## Sc3Cu2Zn (P4/mmm), Pd substituting for Cu, 12.5% Pd
DFT-r2SCAN results
unit-cell edge length a: 3.264 Å
c: 9.931 Å
average distance from the dopant site to its 8 nearest neighbors: 2.829 Å
relative variation of the volume per atom: 0.527 %

## purple plague (AuAl2) (Fm-3m)
DFT-r2SCAN results
mean density of states in a window of roughly ±0.4 eV centred on E$_F$: 0.273 states/eV per atom

## HfZrC2 (P3m1), Sc substituting for Zr (site 2 of 3), 1 in 9
DFT (LDA) results
mean density of states in a window of roughly ±0.4 eV centred on E$_F$: 0.170 states/eV per atom

## Ga5P4Sb (R3m), Si substituting for P (site 2 of 4), 1 in 16
DFT-r2SCAN results
unit-cell edge length a: 3.935 Å
c: 48.88 Å
average distance from the dopant site to its 4 nearest neighbors: 2.358 Å
relative variation of the volume per atom: 0.142 %

## Pt$_2$Co (I4$_1$/amd, No. 141)
PET-OMat-S (machine-learned potential) results
average volume per atom: 14.3 Å³/atom

## Zr$_5$Te$_4$ (I4/m, No. 87), (001) surface, 7.6 Å thick
HISS results
work function φ: 3.60 eV

## La$_2$Mg$_6$Ge$_3$ (P-62m, No. 189), (10-10) surface, 14.2 Å thick
DFT-r2SCAN results
work function φ: 3.71 eV

## CuAg$_9$ (P4/m, No. 83), (110) surface, 13.5 Å thick
HISS results
work function φ: 3.92 eV

## Ga$_4$CaO$_7$ (C2/c, No. 15), P dopant on an O site (PO) (site 1 of 4), 1-in-14 replacement
r2SCAN+D3(BJ)-ATM results
ΔE$_{sub}$: 5.78 eV

## Al$_4$Ni$_2$IrRu (R-3m, No. 166), (11-20) surface, 8.3 Å thick
DFT-r2SCAN results
work function φ: 4.96 eV

## Cs$_4$TeHI (I4mm, No. 107), (100) surface, 14.1 Å thick
DFT-PBEsol results
CBM depth below vacuum: 1.55 eV

## Eu2O2S (P-3m1), (10-11) surface, 8.9 Å film
DFT-r2SCAN results
surface formation energy: 1.39 J m⁻²

## orthorhombic nickel germanide (Pnma, No. 62), (001) surface, 8.6 Å thick
DFT-r2SCAN results
surface formation energy: 1.57 J m⁻²

## Zr$_4$N$_3$ (I4/mmm, No. 139), (100) surface, 4.5 Å thick
r2SCAN+D3(BJ) results
mean density of states in a window of roughly ±0.2 eV centred on E$_F$: 0.447 states/eV per atom

## α-molybdic oxide (Pnma, No. 62), Mn dopant on a Mo site (MnMo), doped with 25% manganese
rVV10 results
total magnetic moment per cell: 1 Bohr magnetons
largest local spin magnetic moment μ$_{spin}$: 0.730 Bohr magnetons

## SnGe (P-4m2, No. 115), Sb dopant on a Sn site (SbSn) (site 1 of 2), 1-in-16 replacement
DFT (LDA) results
remark: doubtful
ΔE$_{sub}$: 0.32 eV

## Hf$_5$S$_8$Se$_2$ (P3m1, No. 156), neutral Se monovacancy (VSe) (site 2 of 2), supercell size: 45 atoms, reference: pure elements
DFT-PBEsol results
remark: doubtful: it includes the strain energy of another functional's geometry
defect formation enthalpy ΔH$_f$: 3.33 eV

## Zn$_4$PtLa$_5$ (P4/mmm, No. 123), (110) surface, 10.4 Å thick
DFT-PBEsol results
work function φ: 2.90 eV

## AgPt$_5$Mg$_6$ (P2/m, No. 10)
DFT-r2SCAN results
unit-cell edge length a: 4.643 Å
b-axis lattice constant: 5.951 Å
c: 6.948 Å
mass density: 10.76 g/cc
average nearest-neighbor distance: 2.727 Å
β (conventional cell): 98.99 deg

## Sn$_2$SrTe$_3$ (Immm, No. 71)
DFT-r2SCAN results
E$_{form}$: -0.82 eV atom⁻¹

## LaO$_2$ (P-1, No. 2)
r2SCAN+rVV10 results
mean density of states in a window of roughly ±0.4 eV centred on E$_F$: 0.738 states/eV per atom

## Zr3Ru4Ga (C2/m)
DFT-r2SCAN results
unit-cell edge length a: 7.833 Å
b-axis lattice constant: 4.524 Å
c: 7.825 Å
mass density: 9.502 g/cc
average nearest-neighbor distance: 2.709 Å
average distance between Zr and its 8 nearest neighbours: 2.768 Å

## GaCuZrSe$_3$ (Cmcm, No. 63), (110) surface, 10.8 Å thick
DFT-HSE06 results
calculated band gap: 1.43 eV

## Pb$_8$S$_5$Se$_3$ (Pmm2, No. 25), neutral H in an interstitial position (H$_{i}$), 32-atom host supercell
DFT-r2SCAN results
calculated width of the largest electronic gap close to E$_F$: 0.576 eV
calculated energy of the lowest unoccupied state relative to the highest occupied state: 0.000 eV